First-principles data

## Hf₀.₅Zr₀.₅O₂ (polar orthorhombic Pca2₁) doped with Ca on 3.12% of the cation sublattice and charge-balanced by vacancies on 1.56% of O sites, in-plane cell vectors of the polar phase's (001) plane scaled by -1% biaxial strain, own orientation of lowest energy, one special quasi-random Zr₁₆Hf₁₅CaO₆₃ cell
DFT-r2SCAN results
remark: not checked against measurements
energy relative to the polar orthorhombic Pca2_1 film: 0.0 meV per formula unit

## a shorted capacitor of tetragonal (P4mm) PbZr0.5Ti0.5O3 (001) between Pt(001) electrodes, 17 cation planes thick, ending in PbO, ordered alloy, fcc Pt strained to fit the film, abrupt single-domain model
TASK on r2SCAN+rVV10 geometries results
remark: not checked against measurements
out-of-plane electric field in the film (negative when opposite to the polarization): -1.6 MV/cm

## gas-phase ion-pair dissociation e⁻ + ZrH₃Cl → ZrH₂Cl⁺ + H⁻ + e⁻
CCSD(T)//ωB97X-D3(BJ) results
remark: not checked against measurements
0 K thermochemical limit for the reaction: 9.82 eV

## SiMe3(OMe) adsorbed on bare α-MoO3(010), molecular adsorbate, areal density 0.77 nm⁻²
rev-vdW-DF2//r2SCAN+rVV10 results
remark: not checked against measurements; at best metastable, as a reacted form is lower in r2SCAN+rVV10
E_ads (negative for stable adsorption): -0.29 eV

## the aqueous conversion of [Sn(H2O)5]²⁺ (roughly square pyramidal, singlet) to [Sn(H2O)4]²⁺ (seesaw, singlet), balanced by liquid water
r2SCAN-D4/SMD//B3LYP-D4 with no outer waters results
remark: not checked against measurements
standard Gibbs energy difference (products − reactants) at 25 °C: 6.8 kJ mol⁻¹

## CCHCHCHC adsorbed on the silicon-terminated (021) face of the C49 polymorph of TiSi₂ (a axis shortest, b axis longest)
rev-vdW-DF2 results
sum of net atomic Bader charges over the adsorbate: -3.67 e
work function shift on adsorption at 1 adsorbate per 1.36 nm²: -0.41 eV
highest-frequency harmonic mode of the adsorbate: 3053 1/cm

## amorphous phase of In-Ga-Zn-O with 1:3:2 cation stoichiometry, Ga atom (bonded to 4 O at 1.83 to 1.91 Å), undefected host, quenched structure no. 4
DFT-r2SCAN results
remark: such values missed their lab check; a learned potential made the glass
NQCC C_Q for Ga-71: -9.2 MHz
electric field gradient asymmetry parameter: 0.82

## amorphous oxide of Ga and Zn in the atomic ratio 1:2, Ga atom (neighbours O at 1.80, 1.85, 1.86 and 1.87 Å; nearest metal Zn at 2.72 Å), undefected host, quenched structure no. 2
DFT-r2SCAN results
remark: not checked against measurements; a learned potential made the glass
Ga 1s XPS binding energy shift (initial-state approximation) referenced to the mean of all Ga sites in the defect-free film: -0.63 eV